PET-OMAD-S (machine-learned potential) run on LaHg (P4/mmm, no. 123), Ga on the Hg site (Ga(Hg)), +3% (001) epitaxial strain, dopant fraction 1/16 finished: substitution energy E_sub = -0.03 eV
PBEsol run on OICl (R-3), F substituting for O, 1 in 12 finished: substitution energy E_sub = -0.71 eV
PBE run on CdZn2S2Se (P3m1), In substituting for Zn (next to 3 S and 1 Se), 1 in 8 (remark: doubtful: it includes the strain energy of another functional's geometry) finished: substitution energy E_sub = 1.06 eV
r²SCAN+rVV10 run on Li₂ZrTeO₆ (R3, no. 146), Hg on the Li site (Hg(Li)) (site 2 of 2), sublattice concentration 1/8 (remark: doubtful: it includes the strain energy of another functional's geometry) finished: substitution energy E_sub = 6.00 eV
WC run on La₃YO₆ (P3m1, no. 156), N on the O site (N(O)) (site 3 of 6), sublattice concentration 1/18 (remark: doubtful: it includes the strain energy of another functional's geometry) finished: substitution energy E_sub = 5.08 eV
PBE run on ordered Ga₀.₇₅Al₀.₂₅N (P3m1, no. 156), C on the N site (C(N)) (site 1 of 4), sublattice concentration 1/16 (remark: doubtful: it includes the strain energy of another functional's geometry) finished: substitution energy E_sub = 3.70 eV
PBE run on ordered Hf₀.₂Zr₀.₈O₂ (I4/m, no. 87), Y on the Hf site (Y(Hf)), sublattice concentration 1/4 (remark: doubtful) finished: substitution energy E_sub = 1.76 eV
SevenNet-0 (machine-learned potential) run on rutile SnO₂, Al on the Sn site (Al(Sn)), sublattice concentration 1/8 finished: substitution energy E_sub = -1.85 eV